Calculated properties

single Au adatom at a type-A step edge (square microfacet) of Al(111) / r2SCAN+rVV10 / minimum Al distance at the step's foot: 2.52 Å / absolute Hirshfeld spin magnetic moment at the base of the step: 0.00 μB